With GGA-PBEsol, we obtain for neutral v(Al) (next to 4 Sb) in Al3 In1 P2 Sb2 (P3m1) (32-atom cell) (remark: doubtful: the moment doesn't fit the electron count, so bands are partly filled on this k-mesh) a net spin moment of the cell of 0.597 μB and a largest spin moment on one atom of 0.042 μB.

With DFT-LDA, we obtain for the (10-10) face of La₃Pt₂NiIn₃ intermetallic (P-62m) (6.6 Å film) a density of states within about 0.2 eV of the Fermi level of 0.850 states/eV per atom.

With PBE0, we obtain for Sb substituting for Ga in zinc-blende GaAs (F-43m) (12.5% Sb) (remark: doubtful) a net spin moment of the cell of 0.248 μB and a largest spin moment on one atom of 0.015 μB.

With HSE, we obtain for Pb substituting for Cu in 2H-CuAlO2 (P63/mmc) (1 in 8) a substitution energy of 2.2 eV.

With r²SCAN, we obtain for Fe substituting for Al in AlSb (F-43m) (1 in 27) a net spin moment of the cell of 5 μB and a largest spin moment on one atom of 3.632 μB.

Calculations on neutral Hᵢ in Mg₄RhCu₃ intermetallic (P4/mmm) (32-atom cell) with TM yield a density of states within about 0.4 eV of the Fermi level of 0.384 states/eV per atom.

With r²SCAN, we obtain for a sheet of TiS₂ (titanium sulfide) a density of states within about 0.4 eV of the Fermi level of 0.140 states/eV per atom.

Calculations on Ca(Mg) (next to 4 Ir, 4 Li and 6 Mg) in Li₂MgIr intermetallic (P-43m) (1 in 8) with HSE yield a density of states within about 0.4 eV of the Fermi level of 0.262 states/eV per atom.

Calculations on the (010) surface of HfMoSb4 (Cm) (7.2 Å film) with DFT-LDA (remark: doubtful: it includes the strain energy of another functional's geometry) yield a surface energy of 1.5 J/m².

Calculations on Ca(La) in LaPd₅P (lanthanum palladium phosphide) (P4/mmm) (1 in 4) with r²SCAN yield a density of states within about 0.4 eV of the Fermi level of 0.328 states/eV per atom.

With r²SCAN+rVV10, we obtain for a neutral Sb-on-Ni antisite (site 1 of 3) in Ni6Sb (P4/mmm) (28-atom cell, Sb-rich) a defect formation energy of 0.3 eV.

With vdW-DF3-opt1, we obtain for the (100) face of SrMgZnGa₂ intermetallic (I-4m2) (8.7 Å film) (remark: doubtful: it includes the strain energy of another functional's geometry) a surface energy of 1.0 J/m².

With SCAN+rVV10, we obtain for K₂NaI₃ (potassium sodium iodide) (Immm) (remark: doubtful: it includes the strain energy of another functional's geometry) an energy of formation of -1.8 eV per atom.

With SevenNet-l3i5 (machine-learned potential), we obtain for neutral Nb(Sb) in Ge1 Nb2 Sb2 Si1 (P-4m2) (24-atom cell, from the pure elements) a defect formation energy of 1.9 eV.

With r²SCAN, we obtain for the (11-20) surface of CrN2 (P-6m2) (8.0 Å film) (remark: doubtful) a surface energy of 2.5 J/m².

Calculations on ZrPtSSe3 (Cm) with PET-OMat-S+D3(BJ) (machine-learned potential) yield a bulk modulus of 43 GPa.

With GGA-PBEsol, we obtain for neutral As(Zr) in Zr₂CuAs₄ (zirconium copper arsenide) (P-4m2) (28-atom cell) a density of states within about 0.4 eV of the Fermi level of 0.279 states/eV per atom.

With r²SCAN, we obtain for neutral v(Hf) (10-fold site) in Hf₂FeSi₂ (hafnium iron silicide) (C2/m) (30-atom cell) a mean outward shift of the defect site's first shell of neighbours of -0.033 Å and a largest shift of a host atom of 0.135 Å.

Calculations on PbSn5SeS5 (P1) with PET-MAD-S 1.6 (machine-learned potential) yield an energy of formation of -0.5 eV per atom.

With r²SCAN+D3(BJ), we obtain for neutral v(N) (site 2 of 2) in C3 Hf8 N3 S2 (P-3m1) (48-atom cell) a density of states within about 0.4 eV of the Fermi level of 0.298 states/eV per atom.

With revTPSS, we obtain for a neutral Ti vacancy in TiAl2 (P63/mmc) (36-atom cell) a density of states within about 0.4 eV of the Fermi level of 0.513 states/eV per atom.

With GGA-PBEsol, we obtain for neutral v(Ni) in La₂NiN₂ (lanthanum nickel nitride) (I4/mmm) (25-atom cell, from the pure elements) a defect formation energy of 1.6 eV.

With BEEF-vdW, we obtain for Cd(Ta) (site 1 of 2) in 4Hc-TaSe₂ (1 in 12) (remark: doubtful: it includes the strain energy of another functional's geometry) a substitution energy of 2.9 eV.

With r²SCAN+SOC, we obtain for a neutral Al vacancy in TiTa5Al2C4 (P-3m1) (48-atom cell, from the pure elements) (remark: doubtful: it includes the strain energy of another functional's geometry) a defect formation energy of 3.5 eV.